DFT results

With HSE06, we obtain for Ti3SiC (Pm-3m) a computed E_g of 0.0 eV.
Calculations on CTe2 (carbon ditelluride) (Pbcn) with MGGAC yield a computed E_g of 1.4 eV.
Calculations on BaCrV2O8 (P-3m1) (on the lattice of BaMoV2O8) with BLYP yield a computed E_g of 0.0 eV.
With HSE06+D3(BJ), we obtain for C12H16Cl2AuN4O2 (P-1) (under 8 GPa) a computed E_g of 0.0 eV.
With optB88-vdW, we obtain for 1T-niobium(IV) selenide a computed E_g of 0.0 eV. When NbSe2 (trigonal prismatic polymorph) is measured, the band gap is 0 eV (a metal, no gap).
With HSE06, we obtain for CaCoF5 (C2/m) a computed E_g of 4.4 eV.
Calculations on TiCo4Al3 (I4/mmm) (under 3 GPa) with PBEsol yield a computed E_g of 0.0 eV.
With r²SCAN, we obtain for ZrCo6Si6 (P6/mmm) (+1.12% [1-100]/[0001] shear strain) a computed E_g of 0.0 eV.